Computed values

formula & case & method & q_Hirshfeld(P) [e] & Hirshfeld charge on each Cl atom [e] & Hirshfeld fragment charge, hmds [e] \\
\hline
gaseous PCl2(hmds) & name: (bis(trimethylsilyl)amino)dichlorophosphine & ωB97X-D3(BJ) & 0.25 & -0.12 & -0.04 \\